Simulation summary

## In3Ga2Te5 [C2/m], neutral In-on-Te antisite (site 1 of 3), 30-atom cell
WC results
density of states within about 0.4 eV of the Fermi level: 0.370 states/eV per atom

## Zn2CdS2Te [Imm2], substitutional Cu on the Zn site (Cu_Zn), 25% Cu substitution
DD-RSH-CAM results
computed gap between filled and empty levels: 0.000 eV

## BiSc4Se3 [Pmmm], neutral Sc-on-Bi antisite (Sc_Bi), pure-element reservoirs, 32-atom supercell
DFT-HSE06 results
remark: doubtful: it includes the strain energy of another functional's geometry
formation energy: 3.1 eV

## ScCaSb [I4/mmm], (100) facet, 4.5 Å thin film
DFT-r2SCAN results
mean distance to the nearest neighbour: 3.021 Å
distance between the film's outermost nuclei: 2.689 Å
shortest distance between two atoms: 2.929 Å

## MgLa2RhO6 [P21/c], (010) surface, 11.2 Å film
SOGGA results
density of states within about 0.2 eV of the Fermi level: 0.470 states/eV per atom
spin polarisation near the Fermi level: -72.58 %
largest spin moment on one atom: 0.589 μB

## Cu5Ag2 [R-3m]
DFT-PBEsol results
remark: without LO-TO splitting
highest zone-center phonon: 259 cm-1

## TlHgYMg [F-43m], neutral Tl-on-Y antisite (Tl_Y), pure-element reservoirs, 32-atom supercell
WC results
remark: doubtful: it includes the strain energy of another functional's geometry
formation energy: 1.9 eV

## ordered ZnSe0.8Te0.2 [Cm], substitutional Ga on the Zn site (Ga_Zn) (next to 3 Se and 1 Te), sublattice concentration 1/15
r²SCAN+rVV10 results
computed widest gap near the Fermi level: 1.211 eV
computed gap between filled and empty levels: 0.000 eV

## BiAg5Te6 [C2/m], neutral Te-site vacancy (V_Te) (site 2 of 2), 36-atom simulation cell
DFT-r2SCAN results
mean outward shift of the defect site's first shell of neighbours: 0.026 Å
largest shift of a host atom: 0.489 Å

## ZnCd3S3Te [R3m], substitutional Cl on the Te site (Cl_Te), sublattice concentration 1/4
DFT-r2SCAN results
lattice constant a: 8.330 Å
lattice constant c: 10.36 Å
mean distance from the doped site to its 4 nearest neighbours: 2.737 Å
change in volume per atom: -0.418 %

## ZnCdMg2O4 [Cm]
DFT-r2SCAN results
computed band gap: 1.7 eV

## NiHfP [P63/mmc], (11-20) facet, 5.5 Å thin film
DFT (LDA) results
computed band gap: 0.0 eV

## Ni2RhFe [I4/mmm]
DFT-PBEsol results
magnetic moment: 1.2 μB/atom

## CuPt3, (110) thin film, film thickness ~10 Å, {100}-oriented with respect to the parent cubic axes, Pd in place of the outermost Pt
DFT-PBEsol results
mean distance to the nearest neighbour: 2.613 Å
height between the outermost atoms: 7.702 Å
distance from a replaced site to the nearest atom of the rest of the film: 2.606 Å

## BeZnS2, (11-20) film, about 7 Å thick ({110} on the underlying cubic axes), with O for the outermost S
DFT-HSE06 results
computed band gap: 3.8 eV

## MoN [P63/mmc], substitutional Cl on the N site (Cl_N), 25% Cl substitution
OFR2 results
density of states within about 0.4 eV of the Fermi level: 0.518 states/eV per atom

## SnGaCo [Ima2]
BEEF-vdW results
density of states within about 0.4 eV of the Fermi level: 0.809 states/eV per atom

## WPd4, (001) film, about 8 Å thick, with Ni for the outermost Pd
rev-vdW-DF2 results
work function: 4.9 eV

## GaIn3NAs3 [Cm], (010) facet, 4.0 Å thin film
PET-OMat-S (machine-learned potential) results
surface energy: 0.3 J/m2

## BeZnHg3Te5 [Pm]
WC results
remark: doubtful: it includes the strain energy of another functional's geometry
energy of mixing from BeZn4Te5 and BeHg4Te5 in the R3m structure: 7.251 meV/atom

## GeScBiTe4 [I-4m2]
DFT (LDA) results
volume: 30 Å³/atom

## Mn2Fe3Pd3Ni2 [P4mm]
HSEsol results
remark: not the ground state
computed band gap: 0.0 eV

## Cd5Mg3S6Se2 [Cm], neutral Mg-site vacancy (V_Mg) (next to 3 S and 1 Se), pure-element reservoirs, 32-atom supercell
PET-OMAD-S (machine-learned potential) results
formation energy: 5.2 eV

## Hf2CSe [P63/mmc], (11-20) surface, 6.8 Å film
PET-MAD-S 1.6 (machine-learned potential) results
surface energy: 2.2 J/m2